- gaseous CH2BrI, name: bromoiodomethane: r²SCAN-D4//ωB97X-D3(BJ) (remark: this method's mean absolute error is over its lab check's limit) ionization energy without geometry relaxation 9.37 eV
- bare (001) surface of C54-TiSi₂, surface Ti atom (bonded to 2 H and 8 Si, and to B of the adsorbate; level with the adsorbate-free surface's top heavy atom) beside intact adsorbed B2H6, areal coverage of 0.64 per square nanometer: PBEsol ΔSCF on r²SCAN+rVV10 geometries (remark: its lab check passed, but had no case like this; the thin slab distorts; the surface is metastable, as it has a lower form; its calibration, in a metal, may not carry over; at best metastable, as a reacted form is lower) EB(Ti 2p3/2) (EF = 0, calibrated to one experimental line) 453.81 eV
- diamond cubic Si, (V_{Si} + B_{Si}) complex, spin-polarized, total moment 0 μB at charge state +1 and 1 μB at charge state 0: DD-r²SCAN E(+/0) - E_VBM 0.21 eV, E_CBM - E(+/0) 0.94 eV
- the reaction NH2* → NH* + H* on Ru(10-11): RPBE//rev-vdW-DF2 forward activation barrier from the adsorbed reactant 0.83 eV
- Σ27 (552)[1-10] symmetric tilt grain boundary in bcc Fe: DFT (PBEsol) (remark: not checked against measurements; the cleaved cell has opposed moments) interfacial work of separation 4.39 J m⁻²
- Ni2Si (Pnma), (011) surface, outer planes as cut: Si2/Ni2/Ni2/Ni2 at depths of 0.0/0.2/1.0/1.4 Å, axes: 5.0 × 3.7 × 7.0 Å: r²SCAN+rVV10//rev-vdW-DF2 (remark: not checked against measurements) work function φ 4.91 eV; vs experimental value: Ni2Si (Pnma): work function = 4.94 eV
- electron-impact ion-pair formation from gas-phase Si(O)HBr giving SiOBr⁺ and H⁻: PBE0-D3(BJ)//ωB97X-D3(BJ) (remark: not checked against measurements) minimum energy thermochemically required for the reaction at 0 K 11.90 eV
- wurtzite Al₀.₇₅Sc₀.₂₅N with substitutional Hf (8.33% of cations) and substitutional C (8.33% of anions), zero stress, single Al₃₂Sc₁₂Hf₄C₄N₄₄ SQS, monodomain state: r2SCAN meta-GGA (remark: the same calculation in r2SCAN+rVV10 missed its lab check) piezo coefficient d33 18.1 pm/V, piezo coefficient d31 -6.6 pm/V, piezo coefficient d15 -1.9 pm/V, clamped-film piezoelectric coefficient d33,f along c 10.87 pm/V
- [Fe(C₆H₅N₃)(H₂O)₅]²⁺ in aqueous solution, octahedral, quintet, ligand bound by 1 ring N, protonated at ring N; ligand, in any protonation state: benzotriazole: B3LYP-D4/C-PCM with no outer waters length of the bond between Fe and the ring N of the ligand 2.147 angstrom, r_min(Fe–O_water) 2.156 angstrom, max. iron–water bond length r(Fe–Ow) 2.175 angstrom
- clean Cu(111), reaction HfCp2Me2 → Hf(C5H5)Me2* + C5H5* (HfCp2Me2 = bis(cyclopentadienyl)dimethylhafnium), 0.88 nm² periodic slab model: optB88-vdW//r²SCAN+rVV10 (remark: not checked against measurements) reaction energy to the adsorbed products, relative to the separated reactants -0.53 eV
- AlN (P6₃mc), I2 stacking fault on (0001), electron concentration 2×10²⁰ cm⁻³: r2SCAN meta-GGA expansion normal to the fault plane 0.046 angstrom
- InGaZnO₄ (amorphous), In atom (neighbours O at 2.03, 2.08, 2.09, 2.25 and 2.49 Å; nearest metal Ga at 3.23 Å; 4.23 Å from the defect) at an O vacancy (charge +1; the missing O was bonded to 1 In, 2 Ga and 1 Zn; nearest metals Ga at 1.8 Å, Zn at 2.1 Å, In at 2.3 Å, Ga at 2.3 Å and Ga at 3.4 Å): LAK on r²SCAN geometries (remark: not checked against measurements; a learned potential made the glass; it may ionize in a larger cell; the isotropic part lacks core polarization; this form is never the stable one in HSE06) isotropic hyperfine constant A_iso of ¹¹⁵In 221 MHz, smallest-magnitude principal value of the ¹¹⁵In hyperfine tensor 217 MHz, intermediate-magnitude principal value of the ¹¹⁵In hyperfine tensor 218 MHz, A_max(¹¹⁵In) (hyperfine principal value of largest magnitude) 229 MHz
- gaseous SrI2, name: strontium diiodide: ωB97M-V//ωB97X-D3(BJ) proportion of Sr 5s character in the extra electron's orbital in the optimised anion structure 70 %, proportion of I 5p character in the extra electron's orbital in the optimised anion structure 5 %, proportion of the additional electron's orbital in the relaxed negative ion not described by the free atoms' occupied shells 22 %, r_rms (added-electron orbital, anion at its optimized geometry) 2.8 angstrom
- rock-salt MgO with 1 Be for Mg in 16 formula units, (001) film at -1% biaxial strain, space group Cm, pseudocubic axes a ≤ b: PBEsol on r²SCAN+rVV10 geometries (remark: this method missed its lab check) ε∞ along a 3.16, ε∞ along b 3.16, optical dielectric constant along the c axis 3.19
- gaseous AlFCl, name: chlorofluoroaluminium: ωB97M-V//ωB97X-D3(BJ) adiabatic ionization potential 8.11 eV
- 4H-CSi, point defect Pt_{Si}, h configuration on the Si sublattice, M(q = -1) = 3 μ_B, M(q = -2) = 2 μ_B: HSE06 hybrid DFT (remark: such values missed their lab check) structural relaxation energy of the q = -1 state from the atomic positions of the q = -2 state 0.26 eV, Huang–Rhys factor in charge state -1, starting from the geometry of charge state -2 4.2, 1D effective phonon energy ħΩ, charge -1, -1/-2 CCD 49 meV, structural relaxation energy of the q = -2 state from the atomic positions of the q = -1 state 0.26 eV, Huang–Rhys factor in charge state -2, starting from the geometry of charge state -1 4.2, 1D effective phonon energy ħΩ, charge -2, -1/-2 CCD 49 meV
- unsupported 5-cation-layer HfO₂ (100) slab cleaved from the antipolar Pbca phase, Miller indices referred to a 10.0 × 5.2 × 5.0 Å cell, clean surface: r²SCAN+rVV10 (remark: not checked against measurements; the k-mesh can miss a band edge) bulk-referenced EA on the higher-vacuum-level side of the slab 3.05 eV, electron affinity from the bulk CBM at the surface with the lower vacuum level 2.81 eV
- Zr impurity replacing Hf at the 180° DW on (010) in the polar o-phase (Pca2_1) of Hf₀.₅Zr₀.₅O₂, with the tetragonal pattern reversed and the polar layers in register, which is locally Pbca, cations ordered in planes that alternate along c, at +1% biaxial strain across the polar axis, charge 0, defect at (0, 0, 0) of the non-polar parent's cell, one defect per 53 Å² of wall, wall moving with oxygen crossing the cation plane: r²SCAN+rVV10 (remark: not checked against measurements) Eb (wall step through the defect, easier direction) 0.778 eV, energy barrier for the domain wall to step through the defect in the harder direction 0.784 eV, overall barrier to wall passage through the defect, lower-barrier direction 0.785 eV, ΔE_barrier for the DW to pass the defect, overall, harder direction 0.787 eV, total barrier to moving the same area of domain wall with no defect present 0.780 eV
- reaction MoCp(NO)* → Mo(NO)* + (Cp)* on Mo(111): rev-vdW-DF2 (remark: a reactant or product has no intact minimum) Mo–C distance in the transition state, breaking bond 3.14 angstrom, ν_imag of the transition state (magnitude, slab frozen) 104 1/cm, q_Bader(ads) at the TS -1.71 e
- amorphous indium gallium zinc oxide with an atomic ratio of In:Ga:Zn = 1:1:2, O atom (bonded to 2 In and 1 Zn; 2.68 Å from the defect) at interstitial H (charge +1; as a hydroxyl; nearest metals Zn at 2.2 Å, Zn at 2.5 Å, Zn at 2.5 Å, In at 2.7 Å and Zn at 3.1 Å): LAK on r²SCAN geometries (remark: such values missed their lab check; a learned potential made the glass) ¹⁷O quadrupole coupling C_Q (eQV_zz/h) 4.51 MHz
- non-crystalline Al₂O₃ with 7.2 surface OH groups per square nanometer, tetrakis(dimethylamido)molybdenum adsorbed on a full inhibitor layer of aniline (bound by aniline + OH* → C6H6N* + H2O; 4.5 per nm²), less one molecule per cell,, 1.11 nm² periodic slab model: optB88-vdW//r²SCAN+rVV10 (remark: not checked against measurements; one patch of a glass that a learned potential made; the slab has a lower form) non-dissociative adsorption energy (negative if bound) -0.93 eV
- Al₉Ir₂ (P2₁/c), r2SCAN-optimized geometry with lattice parameters a < b < c: HSE06 + Boltzmann transport with a constant mean free path (remark: the same calculation in r2SCAN missed its lab check) effective carrier density derived from the magnitude of the averaged Hall coefficient at 295 K 2.03 ×10²² cm⁻³, Hall mobility per nanometre of carrier mean free path (T = 295 K) 0.987 cm2/V·s
- gas-phase ligand exchange Ru(CH3)Cp(CO)2 + AlH3 → RuHCp(CO)2 + AlH2(CH3): r²SCAN-D4//ωB97X-D3(BJ) (remark: not checked against measurements) enthalpy of activation at 298 K (singlet pathway, from separated reactants) 71.2 kJ/mol
- pair of neutral Ni and I atoms in vacuum, lowest electronic state found, interaction energy divided by the bare nuclear Coulomb repulsion: scalar-relativistic r²SCAN (remark: not checked against measurements) screening function φ(1.3 Å) 0.00228, screening function φ(1.4 Å) 0.00150, screening function φ(1.5 Å) 0.000945, screening function φ(1.6 Å) 0.000547, screening function φ(1.8 Å) 5.86e-05, screening function φ(2 Å) -0.000185